Computed values

compound, system, method, remark, reaction energy (from the separated reactants to the adsorbed products) [eV], reaction energy (from the separated reactants to the separated products) [eV], desorption energy of the gaseous product [eV]
amorphous HfO2 with 6.7 OH per nm², "reaction O-H* + SiCl4 → O-SiCl3* + HCl, 1.19 nm² cell", optB88-vdW//r²SCAN+rVV10, not checked against measurements; one patch of a glass that a learned potential made, -1.21, -0.88, 0.33